SrIrGaAl3 in Pmma was studied in r2SCAN, where its mean atoms-in-molecules (AIM) basin volume for Sr equals 19.0 Å³, its mean atoms-in-molecules (AIM) basin volume for Ir equals 37.8 Å³, its mean atoms-in-molecules (AIM) basin volume for Ga equals 21.1 Å³ and its mean atoms-in-molecules (AIM) basin volume for Al equals 13.5 Å³. Within r²SCAN+rVV10, Y$_5$PSe$_5$ in C2/m is found to have an Y 4d PDOS at E$_F$ (states/eV/Y atom) of 0.53, a P 3p PDOS at E$_F$ (states/eV/P atom) of 0.057 and a Se 4p PDOS at E$_F$ (states/eV/Se atom) of 0.054. CoIrAl2 in Fm-3m was studied in r2SCAN, where its optical reflectivity R at 450 nm equals 45 %, its optical reflectivity R at 550 nm equals 47 %, its optical reflectivity R at 633 nm equals 52 % and its optical reflectivity R at 650 nm equals 54 %. Within r2SCAN, Mg3Rh2Ga in Fd-3m is found to have a n(Rh 4d) per atom summed over filled states of 8.7, a Rh 4d-band center vs. E$_F$ (occupied states) of -2.34 eV, a n(Ga 4s) per atom summed over filled states of 1.3, a Ga 4s-band center vs. E$_F$ (occupied states) of -7.09 eV, a n(Ga 4p) per atom summed over filled states of 2.5 and a Ga 4p-band center vs. E$_F$ (occupied states) of -3.73 eV. Within r²SCAN+rVV10, C$_{12}$H$_{17}$ClN$_2$OS in P$\bar{1}$ is found to have a n(N 2p) per atom summed over filled states of 3.6, a band center ε_2p − E$_{VBM}$ of occupied N states of -6.03 eV, a n(S 3p) per atom summed over filled states of 3.9, a band center ε_3p − E$_{VBM}$ of occupied S states of -3.24 eV, a n(Cl 3p) per atom summed over filled states of 5.7 and a band center ε_3p − E$_{VBM}$ of occupied Cl states of -1.31 eV. Mn2Si in Pnma was studied in r2SCAN, where its formation energy from the elements equals -0.3 eV/atom. Within r²SCAN+rVV10 shifted to the HSE06 gap, C$_4$H$_{14}$Ga$_2$N$_2$Se$_5$ in C2/c is found to have a refractive index n$_b$ at 589 nm of 2.08, a n(589 nm) at 5° from the a axis of 2.08 and a refractive index n for 589 nm light polarised almost normal to the a–b plane of 2.29. Within r²SCAN+rVV10, Ca$_2$FeCoB$_2$ in P$\bar{4}$m2 is found to have a density of states at the Fermi energy of 0.56 per eV per atom. Within r2SCAN, D022-MgAl3 in I4/mmm (remark: metallic, and in good metals electrons carry most of the heat) is found to have a bulk-to-shear modulus ratio of 1.84, a longitudinal sound velocity v$_L$ of 7.13 km s⁻¹, a transverse speed of sound of 4.00 km s⁻¹, an average sound velocity of 4.45 km s⁻¹, a θ$_D$ of 512 K and a κ$_L$,min of 1.3 W m-1 K-1. Within r²SCAN+rVV10, In$_{15}$Bi$_4$Sb in P4/mmm is found to have a n(In 5s) per atom summed over filled states of 1.4, an In 5s-band center vs. E$_F$ (occupied states) of -4.37 eV, a n(In 5p) per atom summed over filled states of 1.6, a n(Bi 6s) per atom summed over filled states of 1.8, a Bi 6s-band center vs. E$_F$ (occupied states) of -10.60 eV and a n(Bi 6p) per atom summed over filled states of 3.0. silver phosphate in Pmn2$_1$ was studied in r²SCAN+SOC, where its magnitude of the valence-band spin splitting equals 0.00 meV and its energy separation of the spin-split conduction bands equals 0.00 meV. Within r²SCAN+rVV10, La$_3$As$_2$P in Immm is found to have an atomic volume of 29 Å^3/atom. Within r2SCAN, LiRuF$_5$ in C2/c is found to have a computed E$_g$ (direct) of 0.84 eV. Within r2SCAN, LaScGa in Cmcm is found to have a magnetization M of 0.4 μ_B/atom. Within r2SCAN, Zr$_4$RhPd$_3$ in Pm is found to have a density of states at the Fermi energy of 0.69 per eV per atom. Within r2SCAN, BaNiSn in P2$_1$/c is found to have a Drude plasma energy ħΩ_p of 1.58 eV, an rms Fermi velocity ⟨v_F²⟩^(1/2) of 2.91 ×10⁵ m/s, a bulk resistivity × electron mean free path of 61.5 ×10⁻¹⁶ Ω m², an ω$_p$,min of 1.39 eV, a ħω_p (max) of 1.86 eV and a resistivity–mean free path product along the best axis of 47.3 ×10⁻¹⁶ Ω m². nickel germanide in P6/mmm was studied in r2SCAN, where its optical dielectric constant (real part, 633 nm) equals -7.7 and its imaginary relative permittivity (2nk) at 633 nm equals 16. Within r2SCAN, Ca2PdSi2 in P4/mbm is found to have an ε$_2$ at 0.5 eV excluding the intraband (Drude) term of 3.3, an ε$_2$ at 0.75 eV excluding the intraband (Drude) term of 3.3, an ε$_2$ at 1 eV excluding the intraband (Drude) term of 15, an ε$_2$ at 1.25 eV excluding the intraband (Drude) term of 25, an ε$_2$ at 1.5 eV excluding the intraband (Drude) term of 29 and an ε$_2$ at 2 eV excluding the intraband (Drude) term of 16. Within r2SCAN, La$_4$YN$_4$ in C2/m is found to have an elastic constant C$_{46}$ of 3.5 GPa. Within r2SCAN, LaAuOS in Cmme is found to have a shear elastic modulus of 33.7 GPa, a tensile modulus of 88.9 GPa, a Poisson's ratio σ of 0.32, a mass per unit volume of 8.16 g/cm³, an incompressibility K of 82.0 GPa and an A$_U$ of 0.89. CoVAsO6 in P-31c was studied in r²SCAN+U, where its Weiss temperature θ$_W$ equals -25 K. Within r²SCAN+rVV10 shifted to the HSE06 gap, Rb$_4$OSe in Fddd is found to have a computed onset energy in excess of the band gap E$_g$ of 0.43 eV, a photon energy hν at the 10 per micron onset of direct absorption of 3.69 eV, an α$_{direct}$ at λ = 589 nm of 0.00 per μm and an ideal PCE at 0.5 μm absorber thickness (direct transitions only) of 7.8 %. Within r2SCAN, V$_4$CSe$_5$ in C2/m is found to have a V–C nearest-neighbor distance of 1.93 angstrom and a V–Se nearest-neighbor distance of 2.44 angstrom. Within r2SCAN, V2RuB2 in P4/mbm is found to have an average QTAIM charge of V of 1.26 e, an average QTAIM charge of Ru of -0.61 e and an average QTAIM charge of B of -0.96 e.